[DFT (r2SCAN)] ordered Sn0.2Ge0.8 (space group R3m), -0.8% uniaxial strain along [0001]: lowest optical phonon frequency at Γ (imaginary shown as negative) = 39.33 cm-1
[PET-OMAD-S (machine-learned potential)] Mg2SnS3O (space group Cm), +3.6% shear strain between [001] and [010]: lowest optical phonon frequency at Γ (imaginary shown as negative) = 75.41 cm-1
[PET-MAD-S 1.6 (machine-learned potential)] FrCs4HBr4 (space group I4/m), +3% uniaxial strain along [100], other dimensions held: lowest optical phonon frequency at Γ (imaginary shown as negative) = -48.45 cm-1
[DFT (r2SCAN)] LaCuO2 (space group P6_3/mmc): lowest optical phonon frequency at Γ (imaginary shown as negative) = 30.36 cm-1
[PET-OMat-S (machine-learned potential)] BaPdO3 (space group R-3): lowest optical phonon frequency at Γ (imaginary shown as negative) = 98.88 cm-1
[DFT (PBEsol)] ordered Mg0.4Cd0.6Se0.4Te0.6 (space group Imm2), at 4 GPa: lowest optical phonon frequency at Γ (imaginary shown as negative) = 21.45 cm-1
[DFT (PBEsol)] AgCuCdGeS4 (space group I-4): lowest optical phonon frequency at Γ (imaginary shown as negative) = 44.01 cm-1, average lattice thermal conductivity at 300 K = 2.157 W m-1 K-1, κ_L (⊥ c, 300 K) = 2.358 W m-1 K-1, c-axis lattice thermal conductivity at 300 K = 1.754 W m-1 K-1, mean phonon thermal conductivity κ_ph at 300 K, excluding phonon-isotope scattering = 2.171 W m-1 K-1
[SevenNet-l3i5 (machine-learned potential)] Ca2ZnO3 (space group P2_1/m): lowest optical phonon frequency at Γ (imaginary shown as negative) = 44.86 cm-1
[DFT (PBEsol)] Ca4PSbBr2 (space group P2/m): lowest optical phonon frequency at Γ (imaginary shown as negative) = 35.11 cm-1
[DFT (PBEsol)] Al2Se5 (space group I4/m), +1% biaxial strain in the (001) plane: lowest optical phonon frequency at Γ (imaginary shown as negative) = 98.91 cm-1, ε_∞ (isotropic average) = 9.935, n_avg (long-wavelength limit, mean over directions) = 3.152, optical anisotropy Δn (n_e − n_o) = -0.775
[PET-OMAD-S+D3(BJ) (machine-learned potential)] scrutinyite (lead dioxide), +1% uniaxial strain along [100]: lowest optical phonon frequency at Γ (imaginary shown as negative) = 67.15 cm-1
[PET-MAD-S 1.6 (machine-learned potential)] NbCuZn (space group P-6m2): lowest optical phonon frequency at Γ (imaginary shown as negative) = 94.54 cm-1
[DFT (LDA)] As2Te5 (space group C2/m): lowest optical phonon frequency at Γ (imaginary shown as negative) = 42.64 cm-1
[GFN1-xTB (tight binding)] Be5STe4 (space group R3m), +2% biaxial strain in the (10-10) plane: lowest optical phonon frequency at Γ (imaginary shown as negative) = 57.13 cm-1
[DFT (r2SCAN)] NbRh (space group P4/mmm): lowest optical phonon frequency at Γ (imaginary shown as negative) = 153.1 cm-1
[SOGGA] Hf3Zr (space group Pm-3m): lowest optical phonon frequency at Γ (imaginary shown as negative) = 91.32 cm-1